PBE predicts that SnSi2Ge3 (I-4m2, #119) (-3% biaxial strain parallel to (001)) has an average of the two in-plane principal stresses (tension taken as positive) of -3.930 GPa. PBEsol predicts that Cu2CaSrO4 (P4/mmm, #123) (+1% biaxial strain parallel to (001)) (remark: doubtful) has an average of the two in-plane principal stresses (tension taken as positive) of 4.236 GPa. PBE gives AuAg2In (P3m1) (+2.4% biaxial strain in the (11-20) plane, other dimensions held) an average of the two in-plane principal stresses (tension taken as positive) of 3.290 GPa. PBE gives AgZnPt2 (P4/mmm, #123) (-2% biaxial strain parallel to (001)) an average of the two in-plane principal stresses (tension taken as positive) of -3.718 GPa. PBE predicts that Zn5C2Te (P-62m) (-3% biaxial strain in the (0001) plane, other dimensions held) has an average of the two in-plane principal stresses (tension taken as positive) of -5.338 GPa. r2SCAN gives TiZr2GeO8 (Cm, #8) (ε_biax = -3.6% in the (010) plane, all other strains zero) an average of the two in-plane principal stresses (tension taken as positive) of -17.89 GPa. PBEsol gives SnCdO3 (R32, #155) (+3% biaxial strain parallel to (0001)) an average of the two in-plane principal stresses (tension taken as positive) of 8.299 GPa. PBEsol predicts that In8CuAu (C222, #21) (-4.5% biaxial strain parallel to (001)) has an average of the two in-plane principal stresses (tension taken as positive) of -3.171 GPa. r2SCAN gives Al3YO6 (C2/m, #12) (ε_biax = -3.6% in the (001) plane, all other strains zero) an average of the two in-plane principal stresses (tension taken as positive) of -17.95 GPa. PBEsol predicts that Sn2AuSb2 (Aea2, #41) (ε_biax = +2% in the (001) plane, all other strains zero) has an average of the two in-plane principal stresses (tension taken as positive) of 2.516 GPa. PBEsol gives rutile WO2 (P42/mnm) (+2.4% biaxial strain in the (001) plane) an average of the two in-plane principal stresses (tension taken as positive) of 15.82 GPa. r2SCAN gives GeSi11 (Cm, #8) (ε_biax = -2.4% in the (001) plane, all other strains zero) an average of the two in-plane principal stresses (tension taken as positive) of -6.202 GPa. LDA gives In6GaAlN8 (P3m1) (+3% biaxial strain in the (0001) plane, other dimensions held) an average of the two in-plane principal stresses (tension taken as positive) of 9.860 GPa. PBE+D3(BJ) gives WTi2ReS8 (P-6m2) (+1.6% biaxial strain in the (0001) plane, other dimensions held) an average of the two in-plane principal stresses (tension taken as positive) of 3.389 GPa. PBE predicts that MgCd3Zn4O8 (P3m1) (+2.25% biaxial strain in the (0001) plane, other dimensions held) has an average of the two in-plane principal stresses (tension taken as positive) of 4.639 GPa. rev-vdW-DF2 predicts that Mo3WSe4Te4 (P-6m2, #187) (+2% biaxial strain parallel to (0001)) has an average of the two in-plane principal stresses (tension taken as positive) of 3.258 GPa.